Formula, Space group, System, Method, Remark, Result
bare (0001) β-Si3N4, -, "C atom (in C4H11NSi; bonded to 3 H and N; C-N 1.51 Å) of reacted SiMe3(NMe2) (split into C4H11NSi (on N and Si), H (on N) and CH3 (on Si)), 0.67 nm⁻² coverage", r2SCAN ΔSCF on r2SCAN+rVV10 geometries, "not checked against measurements; the surface is metastable, as it has a lower form; other products may be lower", "ΔBE(C 1s) vs. C bonded to 3 H and 1 N in Me3SiNMe2(g) 0.65 eV; initial-state contribution to the C 1s core-level shift relative to C bonded to 3 H and N in gas-phase SiMe3(NMe2) 1.95 eV; C 1s XPS shift, final-state part (ref. C bonded to 3 H and 1 N in SiMe3(NMe2) gas) -1.30 eV"
GaF3(01-12) surface with one added formula unit of GaF3, -, "reaction Ga* + 3 F* + Sn(acac)2(g) → GaF2(acac)(g) + SnF(acac)(g) at the added Ga atom (originally bonded to 6 F), simulation cell with a 2.01 nm² cross-section parallel to the surface", RPBE//r2SCAN+rVV10, r2SCAN+rVV10 missed its lab check on which materials etch, total reaction energy per atom removed -0.35 eV
alpha-quartz GeO2, #152, substitutional hydrogen on the oxygen site, HSE06, a charge may not be stable; the host's gap may be too narrow; this method missed its lab check, (0/+1) charge transition level above the VBM 4.55 eV; (0/+1) charge transition level below the CBM 1.30 eV; (−1/0) charge transition level above the VBM 4.70 eV; (−1/0) charge transition level below the CBM 1.14 eV
amorphous In-Ga-Zn oxide (In:Ga:Zn = 1:3:2), -, "Zn atom (neighbours O at 1.91, 1.94, 1.97 and 2.07 Å; nearest metal Zn at 2.81 Å; 4.31 Å from the defect) at an O vacancy (charge +1; the missing O was bonded to 2 Ga and 1 Zn; nearest metals Ga at 1.7 Å, Zn at 2.9 Å, Ga at 3.0 Å, Ga at 3.1 Å and Ga at 3.3 Å)", r2SCAN, not checked against measurements; a learned potential made the glass; the isotropic part lacks core polarization; this form is never the stable one in HSE06, ⁶⁷Zn Fermi contact coupling constant 11.7 MHz; ⁶⁷Zn hyperfine principal value (smallest in magnitude) 11.0 MHz; ⁶⁷Zn hyperfine coupling Ayy (intermediate-magnitude principal value) 11.4 MHz; ⁶⁷Zn hyperfine coupling Azz (largest-magnitude principal value) 12.8 MHz
third transition state in the aqueous cleavage of the Si-O bond of Si(OH)3-OAl(OH)3⁻ (a cluster model of a silicate of Al) by HF, -, "3 further explicit waters, etchant at 1 mol/L, associative path; at this point: Si-O breaks", B3LYP-D4/C-PCM, -, internuclear distance of the scissile Si–O bond to the leaving group 2.289 Å; absolute value of the imaginary frequency 129 cm^-1
Ru(0001) with adsorbed CH2CHOH, -, -, r2SCAN+rVV10//rev-vdW-DF2, the same calculation in rev-vdW-DF2 missed its lab check on binding energies, harmonic free energy of adsorption at 10 Pa and 200 °C -0.52 eV; harmonic free energy of adsorption at 10 Pa and 300 °C -0.24 eV; harmonic free energy of adsorption at 10 Pa and 400 °C 0.03 eV
non-crystalline SiO2 with 4.1 surface OH groups per square nanometer, -, "reaction O-H* + Ru(acac)2(CO)2 → O-Ru(acac)(CO)2* + Hacac (Ru(acac)2(CO)2 = bis(acetylacetonato)dicarbonylruthenium) at a full inhibitor layer of (dimethylamino)trimethylsilane (bound by SiMe3(NMe2) + H* → SiC3H9* + C2H7N; 2.8 per nm²), less one molecule per cell,, cell footprint 1.45 nm²", r2SCAN+rVV10, not checked against measurements; one patch of a glass that a learned potential made; the slab has a lower form, "reaction energy from the separated reactants to the adsorbed products -0.08 eV; overall reaction energy, separated reactants to separated products 0.84 eV"
bare TiN(100) surface, -, "surface Ti atom (bonded to 5 N, and to Cl of the adsorbate; level with the adsorbate-free surface's top heavy atom; one of 4 alike) beside intact adsorbed TaCl5, 0.86 nm⁻² coverage", r2SCAN on r2SCAN+rVV10 geometries, -, atoms-in-molecules (AIM) charge on Ti in the ground state 1.82 e; Bader charge of Ti with the core hole (hole charge included) 1.45 e
gaseous ScMe2(OH), -, name: hydroxodimethylscandium, ωB97M-V//ωB97X-D3(BJ), -, Sc(4s) character of the attached electron's orbital at the anion's equilibrium geometry 34 %; Sc(3d) character of the attached electron's orbital at the anion's equilibrium geometry 30 %; portion of the geometry-optimised anion's extra-electron orbital falling outside the shells occupied in the free atoms 30 %; rms radius of the added electron's orbital at the anion equilibrium geometry 2.6 Å
amorphous Ga2O3, -, "O atom (neighbours Ga at 1.90 Å (which has 4 O), Ga at 1.93 Å (5 O), Ga at 1.93 Å (4 O)), defect-free quenched configuration #2, spectral broadening 1 eV, measured ZnO peak used as the energy calibration standard", r2SCAN with a full core hole, such values missed their lab check; a learned potential made the glass, leading-edge position of the O K-edge XAS at σ_abs = 0.25 Mb 532.78 eV; spectral centroid Ec of the oxygen K-edge absorption in the range 528 to 548 eV 538.45 eV; O K-edge XANES peak energy (peak 1 of 4) 534.3 eV; photon energy of O K-edge absorption peak 2 of 4 536.7 eV; O K-edge XANES peak position (peak 3 of 4) 539.1 eV; O K-edge XANES peak energy (peak 4 of 4) 546.5 eV
alloy Al0.833Ag0.167 with atoms randomly distributed on an fcc lattice, -, -, r2SCAN, -, "a 4.020 Å; average Ag-Ag bond length, d_avg 2.918 Å; average Ag-Al bond length 2.837 Å; average Al-Al bond length, d_avg 2.842 Å"
bare Cu2O(111) surface, -, "Cl atom (in Cl3Hf; bonded to Hf, and to Cu of the surface; one of 2 alike) of the adsorbed product of the step HfCl4 → HfCl3* + Cl*, 0.81 nm⁻² coverage", r2SCAN on r2SCAN+rVV10 geometries, "another termination may be more stable; the surface is metastable, as it has a lower form; the product may have lower forms; less sure, as electrons probably drifted into a level that the hole pulls down", Bader charge of Cl with the core hole (hole charge included) 0.03 e; Bader electrons gained by the adsorbate upon core-hole creation (overestimates the charge transfer) 0.30
4H-SiC, #186, "substitutional vanadium on the carbon site, 4H polytype, quasi-cubic (k) C site, neutral, 3 unpaired electrons, V relaxed off the site, like an interstitial beside a vacancy, 1e20 defects/cm³, 300 K, relaxation-time approximation", r2SCAN + T-matrix and Boltzmann transport, this method missed its lab check; leaves out scattering by the defect's spin or reorientation, cut-off frequency below which phonon modes account for 50% of the lattice heat conduction 2.4 THz; Λph at 50% cumulative κph 1900 nm
"hydrogenated amorphous silicon carbide (a-SiC:H, 42 at.% H, Si40C44H60 cell)", -, "reaction Si-Si + NH3 → Si-NH2 + H-Si of one molecule with one Si-Si bond, at one 2.39 Å bond picked for a low product, with the attacked Si bonded to 1 H, 2 C and 1 Si, and the leaving Si to 2 C and 2 Si at angles of 95°, 115° and 130° to the bond", PBE0-D3(BJ) on r2SCAN+rVV10 geometries, not checked against measurements; the glass is a bond-switching model; other bonds change too, relative energy ΔE of the reactant complex (free gas + empty glass = 0) -0.13 eV
"AlN(0001) with a full mixed monolayer on the first-layer Al atoms (75% OH, 25% H2O)", -, "band of the O-H stretch of hydrogen-bonded OH2 bonded to Al (the 6th highest in wavenumber of 6 such; one mode per cell), cell covering 1.0 square nanometres", rev-vdW-DF2, the slab has an unscreened polarization field, harmonic wavenumber 2490 cm^-1
low-density a-InGaZnO4 (ρ = 5.24 g/cm³), -, "Ga atom (bonded to 5 O; 3.05 Å from the defect) at interstitial H (charge -1; as a hydroxyl; nearest metals Ga at 2.4 Å, Zn at 2.8 Å, In at 2.9 Å, Ga at 3.0 Å and Ga at 3.2 Å)", LAK on r2SCAN geometries, "such values missed their lab check; a learned potential made the glass; it may ionize in a larger cell; metals trap two of the electrons, and in HSE06 such forms are almost never as stable as charge +1; includes a lasting rearrangement of the glass; the sign means little, as η is near 1", NQCC C_Q for Ga-71 -15.3 MHz
[Ge(HO2)2(OH)3]⁻ anion in water, -, "trigonal bipyramidal, singlet, ligand bound by 2 O, protonated at O ×2; ligand, in any protonation state: peroxide", B3LYP-D4/C-PCM with no outer waters, -, distance from the germanium center to the ligand's closest coordinating oxygen 1.912 Å; longest bond length from Ge to the ligand's O 1.927 Å; shortest distance from Ge to a coordinated hydroxide oxygen 1.813 Å; longest Ge–O(hydroxo) distance 1.820 Å
t-phase Hf0.5Zr0.5O2 (P42/nmc) with 3.12% Ba (cation-site basis) and 1.56% compensating O vacancies (O-site basis), -, "epitaxially strained to the (111) plane of the polar phase at +2% biaxial strain, in its own lowest-energy orientation, single Zr16Hf15BaO63 SQS", r2SCAN+rVV10, "not checked against measurements; the tetragonal cell is distorted, and is tetragonal only on average", average high-frequency dielectric constant ε∞ 4.87
second transition state for Ga–As bond breaking in GaAs etching by liquid water (cluster model Ga(OH)2(H2O)-AsH2), -, "6 further explicit waters, in pure water, hydrolysis; at this point: Ga-As breaks", ωB97M-V/SMD//B3LYP-D4, -, Wiberg bond index (WBI) for the Ga-As bond to the departing group 0.17; IAO partial charge of the central Ga 1.30 e; IAO partial charge of the leaving arsenic atom 0.17 e
non-crystalline HfO2 with 6.7 surface OH groups per square nanometer, -, "(tert-butyl)(dimethylamino)dimethylsilane adsorbed, cell footprint 1.19 nm²", r2SCAN+rVV10, one patch of a glass that a learned potential made, closest approach of the molecule's N to any surface H atom 1.84 Å; net molecular charge in the adsorbed state (Bader partitioning) 0.05 e
TaSi2 (tantalum silicide), #180, "random vacancies on the Ta sublattice, 10% of Ta sites, equivalent to 3.2 per 100 total lattice sites", PBEsol, -, ρ 8.59 g/cm^3; relative volume difference from the pristine crystal with the same number of sites (uncertain by 0.5 percentage points or more) -1.1 %
gas-phase dissociation BCl2(dmp) → BCl(dmp) + Cl, -, dmp: 3-dimethylaminopropyl, PBE0-D3(BJ)//ωB97X-D3(BJ), not checked against measurements, bond cleavage energy at 0 K 4.96 eV
SiH3-covered Si/Ti-terminated C54-TiSi2(131) (a < b < c setting), -, 1.11 nm² of surface per periodic cell, rev-vdW-DF2, not checked against measurements; at best metastable in rev-vdW-DF2, "average formation energy per adsorbed species at 7.2 per square nanometre, relative to SiH4 and H2 in the gas phase -0.64 eV"
reaction WOCl4* + Zn* → WOCl3* + ZnCl* on the W(110) surface, -, -, harmonic transition-state theory on r2SCAN+rVV10//rev-vdW-DF2, "the same calculation in rev-vdW-DF2 missed its lab check on barriers; only an estimate, as no saddle converged", "200 °C forward rate constant per site at unit coverages, log10(k/s⁻¹) 11.9; 300 °C forward rate constant per site at unit coverages, log10(k/s⁻¹) 12.0; 400 °C forward rate constant per site at unit coverages, log10(k/s⁻¹) 12.2; log10 of the reverse reaction rate per site in s⁻¹ at unit coverages and 300 °C 5.6"
transition state of the gas-phase reaction Hf(CH3)2Cp2 + Si(OH)2(OSiH3)2 → Hf(OSi(OH)(OSiH3)2)(CH3)2Cp + CpH, -, singlet path; second reactant: a molecular model of a geminal silanol; surface modeled: silica, ωB97X-D3(BJ), -, forming H–C bond length 1.39 Å; H–C Mayer bond order (forming bond) 0.50
[Au(H2O)4]³⁺(aq) ⇌ [Au(OH)(H2O)3]²⁺(aq) + H⁺(aq), -, -, PBE0-D3(BJ)/SMD//B3LYP-D4 with no outer waters and a literature proton hydration energy, the same calculation in ωB97M-V/SMD missed its lab check; the method's mean absolute error on like measurements is 4.1 log units, acid dissociation exponent at 25 °C -17.9
NbAs (niobium arsenide), #109, "freestanding 1.18-nm-thick (001)-oriented thin film, 8 atomic layers thick, inequivalent surfaces, Nb-terminated top covered by an ordered hydrogen overlayer at 8.3 atoms nm⁻²", RPBE on rescaled r2SCAN geometries, not checked against measurements, "surface binding energy per adsorbed H atom with respect to ½ H2 (negative if favourable, not ZPE-corrected) -0.58 eV"
elementary step CHC* → CH* + C* on IrAl(110) with mixed Al/Ir termination, -, -, rev-vdW-DF2, not checked against measurements, "reaction energy relative to isolated adsorbed species, without coadsorbate interactions 1.00 eV"
Heusler Ni2ZrGa, #225, relaxed using the r2SCAN functional, r2SCAN, the lattice has imaginary phonons at 295 K in one or more functionals, ⟨vF⟩ 3.67 ×10⁵ m/s
"HexSH adsorbed on hydroxylated α-Al2O3(0001), with 15.3 bridging OH per nm²", -, "not dissociated, surface concentration 0.73E14 cm-2", r2SCAN+rVV10, -, "min. d(H···O), H-bond with the adsorbed molecule's S-H as the donor 2.10 Å; largest S-H bond length change, adsorbed minus free molecule 0.010 Å"
"wz-AlN with Hf and compensating vacancies on 6.25% and 2.08% of the cation lattice sites, respectively", -, "single-domain (0001) epitaxial film, 0% biaxial strain, alloy modeled by one Al44Hf3N48 SQS", LDA, not checked against measurements, "stress-form piezoelectric constant (e33) 1.87 C/m2; stress-form piezoelectric constant (e31) -0.63 C/m2; stress-form piezoelectric constant (e15) -0.37 C/m2; e31,eff of a substrate-clamped thin film -1.32 C/m2"
Ti5Si3 (titanium silicide), #193, "solute Na atoms, chemical potentials bounded by the elemental phases or spontaneous vacancy formation, competing compounds not considered", PBEsol on r2SCAN geometries, the same calculation in r2SCAN missed its lab check, "activation energy for Ti-vacancy-mediated diffusion at equilibrium under Ti-rich conditions, referenced to the most stable site 5.58 eV; Q (V_Ti mechanism, equilibrium, Si-rich, from the most stable site) 4.23 eV"